Simulation summary

With ωB97X-D3(BJ), we obtain for the prereaction complex for the insertion IrH(CO)4(g) + SiH2(g) → Ir(SiH3)(CO)4(g) (2S+1 = 1) a ΔS with respect to the free reactants at 298 K and 1 bar of -147.4 J/(mol K) and a Hirshfeld fragment charge (first reactant) of 0.39 e. With TASK, we obtain for Ga on As's site near the interface of pseudomorphic Al0.25Ga0.75As on GaAs(001) (depth in Al0.25Ga0.75As = 4.9 Å relative to interface 1, first-shell neighbours 1×Al, 3×Ga) (remark: one site in one model; not converged with the cell's size; the same calculation in HSE06 missed its lab check) a defect effective U parameter centered on charge state +1 of 0.28 eV. Calculations on a Cl atom (bonded to Si; one of 2 alike) of intact adsorbed SiCl4 on bare C54-TiSi2(001) (coverage 0.64 per nm²) with r2SCAN ΔSCF on r2SCAN+rVV10 geometries (remark: not checked against measurements; the thin slab distorts; the surface is metastable, as it has a lower form; at best metastable, as a reacted form is lower) yield an initial-state part of BE(Cl 2p3/2) + Φ(adsorbate-free surface) − BE(2p3/2 of Si-bonded Cl in SiCl4 gas) of 0.62 eV. With harmonic transition-state theory on r2SCAN+rVV10//rev-vdW-DF2, we obtain for SiFI3* → SiFI2* + I* on the Si-terminated CoSi2(111) surface (remark: the same calculation in rev-vdW-DF2 missed its lab check on barriers) a 200 °C forward rate constant, log10(k/s⁻¹) of 6.5, a 300 °C forward rate constant, log10(k/s⁻¹) of 7.7, a 400 °C forward rate constant, log10(k/s⁻¹) of 8.5, a base-10 logarithm of the per-site reverse rate constant in s⁻¹ at 300 °C and unit coverages of -6.8 and a reactive sticking coefficient at 300 °C (log10) of -4.3. With HSE06 on r2SCAN geometries, we obtain for a Ga atom (bonded to 4 O; 3.54 Å from the defect) at an O vacancy holding one H (charge +1; as H on metal; the missing O was bonded to 2 Ga and 1 Zn; nearest metals Ga at 1.8 Å, Zn at 2.3 Å, Ga at 2.3 Å, Zn at 3.1 Å and Ga at 3.1 Å) in amorphous InGaZnO_x (In/Ga/Zn molar ratio 1/3/6) (remark: such values missed their lab check; a learned potential made the glass) a C_Q(⁷¹Ga) of 14.4 MHz. With transition-state theory on HSE06-D3(BJ)//r2SCAN+rVV10, we obtain for the reaction BH3(g) → BH2* + H* (dissociative adsorption) at the two atoms of one dimer (bare Si and bare Si) on clean Si(001)-(2×1) with a single subsurface As dopant atom just under the site (2.36 nm² surface cell) (remark: r2SCAN+rVV10 missed its lab check on barriers; its electronic state is in doubt) a base-10 logarithm of the rate constant (s⁻¹) at 400 °C, with the adsorbed state as the initial state of 11.7, a base-10 logarithm of the rate constant (s⁻¹) at 600 °C, with the adsorbed state as the initial state of 12.1, a base-10 logarithm of the rate constant (s⁻¹) at 800 °C, with the adsorbed state as the initial state of 12.3 and a base-10 logarithm of the rate constant (s⁻¹) at 1000 °C, with the adsorbed state as the initial state of 12.4. Calculations on GaMe3 adsorbed on bare Si(100), with buckled dimers (p(2×2)) (molecular adsorption, coverage 0.85 nm⁻²) with r2SCAN+rVV10 (remark: at best metastable, as a reacted form is lower in r2SCAN+rVV10) yield a net QTAIM charge of the adsorbate of -0.19 e and a shift in the local vacuum level above the surface upon adsorption of 0.35 eV. Calculations on the gas-phase bond fission of CHF2CF2CH2F yielding CHF2CFCH2F + F (parent molecule: 1,1,2,2,3-pentafluoropropane) with r2SCAN-D4//ωB97X-D3(BJ) (remark: not checked against measurements) yield a bond dissociation energy at 0 K of 4.86 eV. Calculations on the electron-induced heterolytic cleavage GeHCl → GeH⁺ + Cl⁻ in the gas phase with r2SCAN-D4//ωB97X-D3(BJ) (remark: not checked against measurements) yield a thermochemical threshold at 0 K of 8.49 eV. With rev-vdW-DF2, we obtain for an ordered monolayer of the thiol C11H25NS (R-SH → RS* + ½ H2, R = 11-aminoundecyl) on bare Cu(111) (4.55 molecules per nm², 1 per cell) (remark: this kind of calculation missed its lab check; without the metal adatoms that real thiolates bind; such tilts were far too large) a polar angle of the tail axis measured from the substrate normal of 39 °. With r²SCAN, we obtain for an ordered alloy with B on 1 of 8 Al sites in AlN (P63mc) (wurtzite structure, neutral Al7BN8 cell of symmetry P3m1, in tension along [0001], other stresses relaxed) (remark: past the peak, where the crystal may have given way) a ΔV/V0 at 9.1% tensile strain of 6.1 %. With ωB97M-V/C-PCM//B3LYP-D4, we obtain for the Si–O bond-breaking reaction of the SiO2 model cluster Si(OSiH3)3-OH with AcOH in water (1 M etchant, 3 more waters treated explicitly, associative channel) (remark: this method missed its lab check; the change with temperature is unreliable) a log10 of the per-bond transition state theory rate in s⁻¹ at 80 °C in 1 M etchant of 1.3.